Relaxed structures from a DFT study of interstitial H near the interface of Si3N4 on the polar faces of GaN

They can include metastable forms and reference structures, such as a clean host or a free molecule. Learned potentials proposed many of the starting structures, and made any amorphous part.

A periodic cell (Ga75H22N146Si50, charge +2, net moment 1 μB), relaxed in r2SCAN:
293
Lattice="11.4786 0 0 -0.4415 11.4701 0 -0.2932 -0.2245 23.9293" pbc="T T T"
H 7.238 10.316 0.021
N 10.165 1.233 0.446
N 0.034 6.641 0.542
N 9.18 4.41 0.685
N 6.99 1.974 0.785
N 3.844 2.726 0.839
N 0.755 3.586 0.843
N 6.13 4.99 0.752
N 3.06 5.785 0.849
N 2.176 8.867 0.808
N 10.537 9.647 0.761
N 4.302 11.1 0.784
N 8.302 7.366 0.918
N 5.265 8.088 0.885
N 1.681 0.47 1.017
N 7.419 10.412 1.009
Ga 8.725 2.518 1.257
Ga 10.126 7.843 1.341
Ga 9.226 10.979 1.321
Ga 0.322 1.768 1.401
Ga 5.708 3.193 1.412
Ga 10.94 4.902 1.422
Ga 4.754 6.271 1.408
Ga 1.786 7.03 1.361
Ga 0.825 10.112 1.387
Ga 6.545 0.285 1.455
Ga 3.47 0.942 1.492
Ga 2.585 4.104 1.468
Ga 7.843 5.574 1.454
Ga 3.927 9.341 1.494
Ga 6.998 8.621 1.557
N 0.36 1.753 3.342
N 8.799 2.517 3.266
N 10.969 4.848 3.338
N 1.695 7.109 3.34
N 10.111 7.865 3.3
N 0.821 10.153 3.334
N 9.223 10.952 3.292
N 6.535 0.212 3.4
N 3.473 0.962 3.412
N 5.657 3.273 3.365
N 2.572 4.017 3.404
N 7.877 5.564 3.372
N 4.816 6.33 3.375
N 3.912 9.379 3.407
N 7.004 8.626 3.458
Ga 1.685 0.469 4.016
Ga 10.081 1.247 4.002
Ga 7.015 2.011 3.967
Ga 3.908 2.763 4.038
Ga 0.807 3.538 4.008
Ga 9.211 4.284 3.984
Ga 6.106 5.047 4.02
Ga 3.029 5.826 3.983
Ga -0.05 6.619 4.015
Ga 8.354 7.349 4.013
Ga 2.132 8.873 4.02
Ga 10.525 9.661 3.974
Ga 7.457 10.437 4.009
Ga 5.234 8.093 4.057
Ga 4.355 11.163 4.065
N 7.012 2.002 5.931
N 9.219 4.289 5.929
N 3.023 5.822 5.942
N 8.35 7.361 5.95
N 10.539 9.665 5.926
N 1.691 0.473 5.965
N 10.099 1.239 5.955
N 3.905 2.759 5.979
N 0.812 3.525 5.953
N 6.119 5.049 5.957
N -0.062 6.599 5.956
N 5.229 8.112 5.986
N 2.13 8.896 5.961
N 7.46 10.429 5.955
N 4.346 11.176 6
Ga 6.567 0.223 6.599
Ga 3.453 0.983 6.627
Ga 0.381 1.75 6.632
Ga 8.767 2.51 6.588
Ga 5.681 3.262 6.593
Ga 2.579 4.043 6.601
Ga 10.981 4.807 6.591
Ga 7.89 5.571 6.56
Ga 4.787 6.315 6.596
Ga 1.714 7.101 6.591
Ga 10.108 7.893 6.598
Ga 7.009 8.638 6.573
Ga 3.898 9.384 6.611
Ga 0.812 10.166 6.629
Ga 9.221 10.925 6.609
N 8.765 2.512 8.537
N 5.675 3.254 8.543
N 10.997 4.807 8.54
N 7.889 5.584 8.494
N 4.791 6.305 8.54
N 1.721 7.107 8.531
N 10.117 7.924 8.546
N 7.004 8.641 8.513
N 3.896 9.372 8.549
N 6.554 0.208 8.559
N 3.451 0.986 8.581
N 0.395 1.744 8.601
N 2.58 4.038 8.556
N 0.823 10.17 8.597
N 9.223 10.925 8.567
Ga 9.21 4.318 9.126
Ga 6.138 5.041 9.144
Ga -0.05 6.618 9.137
Ga 8.343 7.371 9.118
Ga 5.243 8.097 9.131
Ga 10.09 1.243 9.196
Ga 7 1.992 9.184
Ga 3.903 2.774 9.205
Ga 0.836 3.534 9.241
Ga 3.018 5.82 9.194
Ga 2.137 8.874 9.219
Ga 7.452 10.408 9.179
Ga 4.325 11.155 9.164
Ga 1.713 0.463 9.287
Ga 10.551 9.695 9.284
N 9.202 4.354 11.049
N 8.356 7.396 11.034
N 10.07 1.258 11.136
N 6.153 5.013 11.092
N 3.01 5.82 11.142
N -0.055 6.651 11.056
N 5.257 8.061 11.068
N 7.441 10.402 11.148
N 4.283 11.105 11.109
N 6.997 1.968 11.156
N 3.906 2.784 11.169
N 0.831 3.544 11.238
N 2.147 8.849 11.178
N 1.738 0.455 11.291
N 10.566 9.763 11.322
Ga 6.49 0.154 11.696
Ga 8.779 2.58 11.694
Ga 5.687 3.255 11.74
Ga 10.962 4.885 11.65
Ga 7.882 5.642 11.71
Ga 4.803 6.268 11.694
Ga 10.101 7.914 11.734
Ga 7.008 8.598 11.702
Ga 3.935 9.283 11.728
Ga 3.52 0.995 11.812
Ga 1.677 7.065 11.813
Ga 0.351 1.736 11.859
Ga 2.601 4.075 11.915
Ga 9.133 11.014 11.857
Ga 0.938 10.123 12.006
H 0.194 1.536 13.393
N 6.078 -0.049 13.533
H 3.984 1.233 13.464
N 8.926 2.965 13.549
N 10.793 5.208 13.585
N 8.082 5.791 13.629
N 5.016 6.104 13.593
N 10.005 7.833 13.633
N 6.987 8.296 13.597
N 1.403 7.142 13.739
N 4.065 8.66 13.73
N 5.6 3.181 13.823
N 2.951 4.271 13.794
N 8.99 0.01 13.943
H -0.019 4.539 14.001
N 1.605 9.843 13.978
H 6.565 3.441 14.066
Si 9.147 4.586 14.08
Si 8.408 7.43 14.147
H 4.313 9.603 14.058
Si 5.506 7.604 14.189
Si 4.556 4.658 14.34
Si -0.216 6.841 14.266
Si 5.567 1.382 14.414
H 0.428 2.658 14.444
Si 2.393 8.336 14.48
H 9.285 10.973 14.48
Si 6.927 11.176 14.623
Si 8.792 1.728 14.703
N 7.184 1.386 15.238
N 0.538 3.391 15.151
H 3.831 11.047 15.237
Si 2.159 3.907 15.252
Si 0.857 10.58 15.258
N 1.445 0.799 15.496
N 9.198 4.335 15.748
N 10.638 10.605 15.692
N 3.347 2.708 15.829
N 4.568 0.346 15.852
N 10.048 1.833 15.914
N 5.694 7.638 15.904
N 8.476 7.855 15.86
N 6.582 10.167 15.937
N -0.381 6.783 16.018
N 4.707 4.795 16.08
Si 10.598 3.453 16.172
N 2.806 8.044 16.173
Si -0.179 0.775 16.283
Si 2.876 1.207 16.314
H 9.041 5.123 16.362
N 1.956 5.242 16.395
Si 7.044 8.568 16.443
Si 9.812 7.573 16.902
Si 4.375 7.903 16.902
N 1.29 10.038 16.904
H 6.374 1.973 17.027
Si 4.515 3.304 16.962
Si 5.331 10.804 17.006
Si 3.451 5.37 17.201
Si 0.5 5.738 17.153
Si -0.368 10.181 17.315
N 4.25 9.556 17.54
N 11.073 4.189 17.617
Si 2.503 9.153 17.607
N 5.599 2.208 17.656
H 6.812 6.039 17.837
N -0.172 0.3 18.005
N 2.514 1.358 17.951
N 10.311 8.896 17.958
N 9.401 6.421 18.09
N 4.066 6.675 18.1
N 6.872 0.099 18.203
N 3.497 3.973 18.192
N 7.08 8.756 18.157
H 1.94 0.632 18.356
N 0.61 6.728 18.592
H 8.738 2.126 18.671
Si 7.93 5.978 18.792
Si 7.391 10.331 18.909
Si 2.663 2.728 18.96
N 9.638 2.189 19.14
Si 10.061 3.87 19.055
Si 5.89 1.245 19.161
N 8.355 4.41 19.328
N 2.109 8.834 19.34
Si 10.352 0.667 19.432
Si 10.57 6.492 19.375
N 8.985 10.647 19.53
Si 6.502 8.101 19.727
Si 10.118 9.271 19.66
Si 4.276 6.258 19.827
Si 1.607 7.248 19.943
N 4.97 -0.099 19.957
N 1.313 3.015 20.012
N 3.829 2.264 20.105
N 10.931 4.958 20.082
N 5.428 4.885 20.159
N 6.4 2.463 20.335
N 2.567 5.84 20.274
N 7.502 6.842 20.251
N 9.905 7.747 20.328
N 4.891 7.904 20.276
N 6.642 9.728 20.333
Si 7.118 4.026 20.43
N 2.135 0.3 20.519
Si 1.124 4.647 20.625
N -0.025 9.868 20.614
Si 1.718 10.042 20.59
Si 4.897 3.351 20.742
Si 3.77 0.712 20.8
Si 4.781 9.705 20.817
N 10.983 0.915 21.147
Si 1.121 1.573 21.071
H -0.388 10.684 21.123
Si 8.698 7.352 21.476
H 0.167 8.21 21.525
N 0.713 7.349 21.567
N 3.136 9.862 21.689
Si 7.267 10.074 21.928
N 8.36 0.271 22.162
N 7.359 4.286 22.168
N 0.781 4.81 22.334
N 8.217 8.73 22.331
N 4.512 3.623 22.401
N 9.55 6.01 22.367
N 5.532 10.127 22.416
H 7.559 0.805 22.523
N 4.068 0.924 22.479
Si 9.793 1.253 22.497
N 10.114 3.023 22.525
H 5.485 6.114 22.546
N 1.649 2.237 22.589
Si -0.159 6.225 22.652
Si 8.963 4.389 22.837
Si 5.783 4.72 22.931
Si 3.438 2.399 23.048
Si 0.364 3.341 23.05
Si 4.06 10.816 22.961
H 1.947 8.623 23.715
H 10.15 9.392 23.67
H 7.952 7.304 23.837
H 5.012 7.921 23.794

A periodic cell (Ga75H22N146Si50, net moment 1 μB), relaxed in r2SCAN:
293
Lattice="11.4786 0 0 -0.4415 11.4701 0 -0.2932 -0.2245 23.9293" pbc="T T T"
H 7.239 10.315 0.029
N 10.155 1.216 0.456
N 0.026 6.617 0.548
N 9.177 4.388 0.69
N 1.684 0.423 0.845
N 6.99 1.955 0.798
N 3.836 2.701 0.846
N 0.756 3.553 0.847
N 6.128 4.968 0.759
N 2.164 8.848 0.831
N 10.537 9.627 0.784
N 4.3 11.079 0.795
N 3.054 5.767 0.859
N 8.301 7.348 0.927
N 5.262 8.069 0.891
N 7.415 10.398 1.019
Ga 8.733 2.489 1.26
Ga 10.131 7.832 1.348
Ga 9.23 10.962 1.325
Ga 0.401 1.667 1.368
Ga 5.69 3.162 1.411
Ga 10.944 4.865 1.422
Ga 4.75 6.253 1.407
Ga 1.781 7.021 1.362
Ga 0.84 10.174 1.389
Ga 6.525 0.267 1.457
Ga 3.369 0.891 1.464
Ga 2.58 4.078 1.464
Ga 7.842 5.553 1.455
Ga 3.914 9.325 1.498
Ga 6.995 8.607 1.557
N 0.357 1.74 3.341
N 8.796 2.504 3.273
N 10.968 4.833 3.34
N 1.694 7.09 3.346
N 10.108 7.848 3.309
N 9.221 10.937 3.301
N 6.534 0.198 3.407
N 3.474 0.948 3.41
N 5.655 3.26 3.37
N 2.572 4.002 3.406
N 7.875 5.551 3.376
N 4.815 6.318 3.378
N 3.91 9.364 3.414
N 0.816 10.123 3.362
N 7.002 8.615 3.46
Ga 1.683 0.45 3.992
Ga 10.093 1.237 3.993
Ga 7.013 1.997 3.964
Ga 3.901 2.735 4.029
Ga 0.804 3.511 3.996
Ga 9.212 4.27 3.979
Ga 6.103 5.033 4.016
Ga 3.025 5.809 3.978
Ga -0.05 6.604 4.014
Ga 8.353 7.338 4.011
Ga 2.123 8.861 4.022
Ga 10.533 9.647 3.976
Ga 7.456 10.428 4.009
Ga 5.23 8.085 4.056
Ga 4.345 11.157 4.058
N 7.013 1.996 5.934
N 0.814 3.52 5.949
N 9.222 4.286 5.928
N 3.025 5.816 5.94
N 8.349 7.358 5.949
N 10.533 9.657 5.934
N 1.694 0.465 5.962
N 10.099 1.231 5.955
N 3.906 2.752 5.979
N 6.119 5.046 5.956
N -0.06 6.594 5.959
N 5.231 8.11 5.987
N 2.136 8.885 5.967
N 7.458 10.425 5.96
N 4.349 11.169 5.999
Ga 6.562 0.218 6.602
Ga 3.454 0.972 6.625
Ga 0.387 1.743 6.619
Ga 8.772 2.505 6.579
Ga 5.678 3.258 6.586
Ga 2.581 4.037 6.596
Ga 10.988 4.801 6.587
Ga 7.893 5.568 6.552
Ga 4.785 6.316 6.591
Ga 1.719 7.097 6.594
Ga 10.109 7.888 6.598
Ga 7.008 8.635 6.574
Ga 3.898 9.384 6.615
Ga 0.814 10.158 6.619
Ga 9.221 10.92 6.608
N 8.776 2.519 8.531
N 5.68 3.264 8.537
N 11.008 4.811 8.538
N 7.897 5.592 8.484
N 4.789 6.319 8.531
N 1.729 7.109 8.533
N 10.119 7.922 8.545
N 7.005 8.648 8.517
N 6.553 0.214 8.569
N 3.459 0.978 8.58
N 0.399 1.747 8.588
N 2.586 4.04 8.552
N 3.898 9.383 8.552
N 0.824 10.162 8.584
N 9.223 10.924 8.57
Ga 9.219 4.329 9.115
Ga 6.139 5.062 9.125
Ga -0.04 6.623 9.138
Ga 8.345 7.379 9.12
Ga 5.238 8.11 9.144
Ga 10.1 1.244 9.184
Ga 7.01 2.006 9.164
Ga 3.904 2.769 9.2
Ga 0.846 3.532 9.239
Ga 3.023 5.822 9.201
Ga 2.145 8.879 9.232
Ga 7.451 10.414 9.181
Ga 4.324 11.152 9.204
Ga 1.713 0.456 9.272
Ga 10.559 9.693 9.281
N 9.219 4.376 11.037
N 8.359 7.415 11.034
N 10.079 1.259 11.125
N 7.021 2.008 11.142
N 3.915 2.785 11.149
N 6.162 5.057 11.059
N 3.02 5.83 11.146
N -0.043 6.664 11.054
N 5.258 8.088 11.066
N 1.722 0.445 11.237
N 0.846 3.546 11.24
N 2.154 8.864 11.177
N 7.433 10.429 11.165
N 4.305 11.115 11.157
N 10.566 9.762 11.315
Ga 10.986 4.898 11.646
Ga 6.504 0.221 11.655
Ga 8.812 2.6 11.673
Ga 5.687 3.301 11.677
Ga 7.888 5.659 11.701
Ga 4.811 6.304 11.708
Ga 10.107 7.918 11.742
Ga 7.001 8.61 11.711
Ga 0.371 1.724 11.843
Ga 1.692 7.083 11.833
Ga 3.931 9.277 11.836
Ga 9.145 11.012 11.839
Ga 3.478 0.999 11.861
Ga 2.628 4.078 11.919
Ga 0.945 10.129 12.017
H 3.631 1.133 13.425
H 0.226 1.492 13.377
N 9.038 2.969 13.52
N 6.084 0.192 13.611
N 10.827 5.233 13.575
N 8.1 5.779 13.622
N 5.059 6.159 13.592
N 9.994 7.836 13.639
N 6.981 8.323 13.601
H 4.855 11.013 13.631
N 5.76 3.392 13.701
N 1.414 7.158 13.745
N 4.041 8.7 13.714
H 6.694 3.8 13.844
N 3.008 4.265 13.796
N 8.994 0.006 13.963
H 0.018 4.563 13.992
N 1.544 9.832 13.961
Si 9.203 4.6 14.064
Si 8.389 7.437 14.147
Si 5.429 7.716 14.173
Si 4.598 4.726 14.319
Si -0.197 6.868 14.269
H 0.462 2.633 14.435
Si 2.468 8.374 14.439
H 9.283 10.933 14.481
Si 5.778 1.78 14.566
Si 8.94 1.741 14.678
Si 6.949 11.259 14.739
N 0.569 3.399 15.105
Si 2.199 3.871 15.245
N 7.352 1.476 15.269
Si 0.836 10.541 15.271
H 3.745 10.868 15.397
N 1.443 0.752 15.541
N 9.248 4.322 15.726
N 10.617 10.581 15.723
N 3.307 2.637 15.845
N 10.128 1.829 15.924
N 5.682 7.642 15.898
N 8.462 7.859 15.863
N -0.381 6.78 16.022
N 6.515 10.185 15.954
N 4.391 0.108 16.11
N 4.716 4.743 16.064
Si 10.657 3.453 16.158
N 2.821 8.039 16.168
Si -0.142 0.743 16.325
Si 2.898 1.11 16.359
H 9.068 5.09 16.359
N 1.973 5.218 16.392
Si 7.019 8.57 16.44
Si 4.52 3.227 16.918
Si 9.797 7.556 16.904
Si 4.371 7.85 16.92
N 1.269 9.973 16.919
H 6.388 1.917 17.089
Si 0.521 5.733 17.148
Si 5.214 10.733 17.081
Si 3.47 5.308 17.201
Si -0.378 10.14 17.336
N -0.383 4.178 17.613
Si 2.499 9.098 17.62
N 5.6 2.171 17.685
N 4.267 9.419 17.69
H 6.805 6.006 17.832
N -0.176 0.257 18.039
N 2.479 1.337 17.982
N 10.285 8.866 17.979
N 9.391 6.39 18.083
N 4.076 6.607 18.102
N 6.837 0.05 18.225
N 3.517 3.915 18.175
N 7.082 8.732 18.16
H 1.949 0.601 18.421
N 0.606 6.707 18.597
H 8.739 2.102 18.672
Si 7.921 5.946 18.788
Si 7.373 10.301 18.922
Si 2.654 2.706 18.961
Si 10.065 3.846 19.045
N 9.643 2.165 19.133
Si 5.877 1.207 19.184
N 8.347 4.377 19.323
Si 10.561 6.47 19.368
N 2.08 8.802 19.366
Si 10.347 0.64 19.453
N 8.966 10.625 19.55
Si 6.484 8.069 19.725
Si 10.1 9.248 19.679
Si 4.268 6.218 19.83
N 4.949 -0.126 19.974
N 1.291 2.997 19.997
Si 1.596 7.221 19.96
N 3.807 2.245 20.128
N 10.917 4.937 20.079
N 5.423 4.849 20.169
N 7.491 6.81 20.245
N 2.555 5.806 20.28
N 9.892 7.715 20.332
N 4.881 7.857 20.294
N 6.622 9.69 20.341
N 6.393 2.429 20.353
Si 7.111 3.994 20.432
N 2.12 0.272 20.542
Si 1.11 4.619 20.63
N -0.047 9.843 20.641
Si 1.699 10.014 20.613
Si 3.753 0.692 20.817
Si 4.89 3.319 20.758
Si 4.76 9.671 20.827
Si 1.117 1.561 21.08
N 10.976 0.898 21.16
H -0.404 10.662 21.15
Si 8.683 7.319 21.478
H 0.163 8.193 21.534
N 0.699 7.325 21.577
N 3.123 9.829 21.706
Si 7.248 10.04 21.936
N 8.353 0.236 22.171
N 7.359 4.257 22.171
N 0.76 4.798 22.335
N 8.196 8.692 22.332
N 4.514 3.597 22.415
N 9.537 5.984 22.372
N 5.516 10.098 22.423
H 7.556 0.768 22.542
N 4.069 0.903 22.487
Si 9.791 1.224 22.52
N 10.112 2.999 22.531
N 1.667 2.268 22.558
H 5.492 6.087 22.55
Si -0.174 6.206 22.661
Si 8.962 4.359 22.842
Si 5.783 4.692 22.938
Si 4.043 10.793 22.977
Si 3.422 2.375 23.057
Si 0.371 3.322 23.056
H 1.933 8.625 23.739
H 10.175 9.389 23.692
H 7.955 7.288 23.846
H 5.007 7.907 23.801

A periodic cell (Ga75H22N146Si50, charge -1), relaxed in r2SCAN:
293
Lattice="11.4786 0 0 -0.4415 11.4701 0 -0.2932 -0.2245 23.9293" pbc="T T T"
H 7.222 10.334 0.03
N 10.158 1.214 0.457
N 0.031 6.612 0.541
N 9.182 4.384 0.692
N 6.992 1.955 0.803
N 3.837 2.699 0.843
N 0.76 3.55 0.839
N 6.13 4.968 0.754
N 2.167 8.849 0.831
N 10.539 9.627 0.782
N 4.306 11.074 0.802
N 1.686 0.422 0.851
N 3.057 5.768 0.861
N 8.303 7.348 0.923
N 5.264 8.07 0.891
N 7.415 10.401 1.018
Ga 8.737 2.488 1.257
Ga 10.135 7.83 1.339
Ga 9.231 10.963 1.32
Ga 0.403 1.668 1.365
Ga 5.69 3.165 1.405
Ga 10.95 4.864 1.414
Ga 7.844 5.553 1.447
Ga 4.755 6.252 1.402
Ga 1.782 7.021 1.357
Ga 0.841 10.173 1.388
Ga 6.524 0.269 1.46
Ga 3.374 0.89 1.46
Ga 2.583 4.076 1.456
Ga 3.916 9.324 1.502
Ga 6.997 8.61 1.552
N 0.357 1.746 3.34
N 8.797 2.509 3.272
N 10.97 4.839 3.334
N 1.694 7.097 3.343
N 10.108 7.854 3.303
N 9.22 10.942 3.298
N 6.534 0.205 3.409
N 3.475 0.953 3.408
N 5.655 3.268 3.366
N 2.572 4.008 3.401
N 7.876 5.558 3.37
N 4.817 6.326 3.375
N 3.91 9.37 3.416
N 0.816 10.128 3.362
N 7.003 8.623 3.457
Ga 1.684 0.456 3.991
Ga 10.092 1.242 3.993
Ga 7.013 2.006 3.963
Ga 3.902 2.742 4.027
Ga 0.806 3.518 3.993
Ga 9.213 4.277 3.974
Ga 6.103 5.04 4.012
Ga 3.026 5.815 3.973
Ga -0.05 6.611 4.009
Ga 8.353 7.346 4.007
Ga 2.123 8.868 4.022
Ga 10.531 9.653 3.975
Ga 7.457 10.436 4.009
Ga 5.232 8.093 4.057
Ga 4.345 11.165 4.06
N 7.011 2.01 5.931
N 0.814 3.533 5.944
N 9.222 4.299 5.923
N 3.023 5.828 5.935
N 8.346 7.374 5.945
N 10.529 9.67 5.931
N 1.694 0.477 5.961
N 10.096 1.242 5.953
N 3.905 2.763 5.975
N 6.118 5.06 5.952
N -0.062 6.607 5.954
N 5.23 8.126 5.987
N 2.136 8.898 5.966
N 7.455 10.44 5.959
N 4.348 11.183 5.998
Ga 7.892 5.583 6.548
Ga 6.56 0.233 6.608
Ga 3.454 0.985 6.63
Ga 0.384 1.755 6.617
Ga 8.77 2.518 6.579
Ga 5.677 3.271 6.587
Ga 2.581 4.048 6.595
Ga 10.988 4.814 6.585
Ga 4.783 6.332 6.589
Ga 1.717 7.111 6.592
Ga 10.106 7.902 6.598
Ga 7.007 8.653 6.58
Ga 3.897 9.402 6.621
Ga 0.81 10.17 6.62
Ga 9.216 10.932 6.615
N 8.773 2.538 8.526
N 5.677 3.284 8.533
N 2.586 4.055 8.548
N 11.007 4.829 8.532
N 7.897 5.615 8.476
N 4.786 6.344 8.524
N 1.726 7.13 8.527
N 10.115 7.941 8.542
N 7.002 8.676 8.521
N 6.547 0.238 8.569
N 3.459 0.995 8.582
N 0.394 1.764 8.58
N 3.894 9.412 8.556
N 0.816 10.175 8.58
N 9.211 10.941 8.575
Ga 9.217 4.349 9.112
Ga 6.137 5.084 9.119
Ga -0.043 6.644 9.137
Ga 8.341 7.402 9.121
Ga 5.233 8.137 9.146
Ga 10.096 1.261 9.186
Ga 7.007 2.027 9.173
Ga 3.905 2.786 9.211
Ga 0.844 3.548 9.238
Ga 3.019 5.841 9.196
Ga 2.142 8.9 9.238
Ga 7.436 10.445 9.21
Ga 4.327 11.179 9.231
Ga 1.707 0.47 9.266
Ga 10.55 9.713 9.291
N 9.217 4.403 11.029
N 6.159 5.091 11.041
N -0.045 6.689 11.049
N 8.354 7.446 11.033
N 10.073 1.276 11.12
N 7.024 2.045 11.137
N 3.016 5.851 11.131
N 5.251 8.13 11.062
N 1.706 0.457 11.213
N 3.919 2.802 11.155
N 0.843 3.562 11.231
N 2.154 8.889 11.178
N 7.403 10.477 11.194
N 4.307 11.155 11.186
N 10.55 9.784 11.318
Ga 10.987 4.919 11.642
Ga 6.482 0.291 11.744
Ga 8.815 2.625 11.67
Ga 5.693 3.333 11.692
Ga 7.884 5.685 11.694
Ga 4.807 6.343 11.686
Ga 10.103 7.939 11.748
Ga 6.995 8.645 11.719
Ga 0.366 1.737 11.836
Ga 1.694 7.104 11.832
Ga 3.449 1.022 11.88
Ga 2.628 4.098 11.919
Ga 3.93 9.321 11.857
Ga 9.126 11.04 11.867
Ga 0.935 10.148 12.021
H 3.449 1.092 13.431
H 0.238 1.486 13.367
N 9.099 2.978 13.507
N 10.833 5.256 13.562
N 8.1 5.78 13.617
N 5.041 6.225 13.557
N 9.992 7.843 13.641
N 6.986 8.334 13.597
H 5.205 -0.129 13.748
N 6.046 0.443 13.708
N 5.828 3.534 13.659
N 1.418 7.167 13.741
N 4.034 8.746 13.72
H 6.697 4.083 13.754
N 3.008 4.302 13.778
N 8.979 0.022 13.949
H 0.022 4.577 13.983
N 1.517 9.828 13.959
Si 9.223 4.609 14.056
Si 8.385 7.445 14.149
Si 5.423 7.76 14.167
Si 4.593 4.788 14.28
Si -0.192 6.879 14.268
H 0.474 2.644 14.425
Si 2.468 8.387 14.44
H 9.235 10.917 14.475
Si 9.016 1.751 14.671
Si 7.356 -0.097 14.779
Si 5.926 2.109 14.806
N 0.567 3.439 15.061
Si 2.205 3.88 15.237
Si 0.812 10.521 15.277
N 7.487 1.547 15.361
H 3.729 10.866 15.399
N 1.421 0.725 15.55
N 9.272 4.328 15.715
N 10.591 10.565 15.736
N 3.217 2.624 15.824
N 10.184 1.839 15.924
N 5.682 7.663 15.887
N 8.46 7.865 15.863
N 6.495 10.221 15.941
N 4.724 4.75 15.995
N -0.372 6.779 16.023
N 4.338 0.076 16.147
Si 10.688 3.464 16.146
N 2.824 8.042 16.163
Si -0.136 0.724 16.342
Si 2.874 1.103 16.359
H 9.075 5.08 16.36
N 2.004 5.21 16.406
Si 7.014 8.599 16.427
Si 4.679 3.087 16.66
Si 9.794 7.543 16.904
Si 4.37 7.822 16.921
N 1.246 9.937 16.919
Si 0.555 5.732 17.145
Si 5.183 10.733 17.093
H 6.414 1.798 17.2
Si 3.537 5.211 17.19
Si -0.394 10.117 17.34
N -0.366 4.175 17.609
Si 2.504 9.093 17.611
N 5.605 2.095 17.741
N 4.271 9.389 17.707
H 6.809 5.982 17.832
N 2.483 1.292 17.992
N 10.273 8.846 17.991
N -0.181 0.23 18.051
N 3.623 3.829 18.113
N 9.394 6.37 18.08
N 4.106 6.555 18.081
N 7.087 8.718 18.154
N 6.837 0.008 18.257
H 1.956 0.563 18.44
H 8.766 2.084 18.625
N 0.611 6.702 18.598
Si 7.925 5.924 18.788
Si 2.72 2.686 18.914
Si 7.378 10.273 18.935
Si 10.078 3.83 19.035
N 9.649 2.149 19.127
Si 5.884 1.176 19.218
N 8.357 4.359 19.329
Si 10.568 6.45 19.361
N 2.086 8.789 19.37
Si 10.347 0.623 19.456
N 8.969 10.604 19.571
Si 6.482 8.045 19.713
Si 10.104 9.229 19.69
Si 4.278 6.186 19.804
N 4.957 -0.163 20.009
N 1.334 2.983 19.975
Si 1.609 7.206 19.954
N 3.818 2.216 20.143
N 10.931 4.918 20.075
N 5.439 4.829 20.183
N 7.498 6.795 20.241
N 2.565 5.785 20.266
N 9.903 7.691 20.336
N 4.882 7.829 20.289
N 6.408 2.403 20.393
Si 7.119 3.969 20.436
N 6.629 9.653 20.353
N 2.127 0.245 20.557
Si 1.134 4.596 20.608
Si 1.706 9.991 20.624
N -0.044 9.824 20.658
Si 3.757 0.67 20.826
Si 4.901 3.296 20.757
Si 4.764 9.64 20.836
Si 1.135 1.559 21.056
N 10.986 0.896 21.155
H -0.394 10.653 21.152
Si 8.69 7.297 21.473
H 0.18 8.179 21.536
N 0.715 7.31 21.576
N 3.125 9.796 21.728
Si 7.258 10.009 21.941
N 8.366 0.21 22.176
N 7.366 4.253 22.177
N 0.773 4.782 22.323
N 8.209 8.665 22.343
N 4.518 3.586 22.416
N 9.548 5.967 22.371
N 5.525 10.069 22.438
H 7.566 0.744 22.537
N 4.071 0.883 22.5
Si 9.8 1.213 22.511
N 10.115 2.988 22.532
H 5.493 6.084 22.549
N 1.672 2.254 22.551
Si -0.162 6.19 22.646
Si 8.967 4.349 22.84
Si 5.785 4.686 22.926
Si 0.379 3.311 23.045
Si 4.049 10.772 22.98
Si 3.426 2.363 23.05
H 1.94 8.631 23.739
H 10.178 9.387 23.689
H 7.959 7.299 23.842
H 5.007 7.914 23.801
